First-principles data

With r2SCAN on HSE06 geometries, we obtain for Mo_i in m-hafnium oxide (charge +2, spin 1, about Ci symmetry, nucleus: Hf with 7 O at 2.05 to 2.30 Å and 1 Mo at 2.56 Å, 2.56 Å from the atom with the most spin, mean of 2 alike) (remark: hardly checked against measurements for such a metal; the ground state is unsure; the isotropic part lacks core polarization) a ¹⁷⁷Hf isotropic hyperfine parameter a_iso of -3.79 MHz and a ¹⁷⁷Hf anisotropic hyperfine parameter b (A∥ = a + 2b) of -0.23 MHz.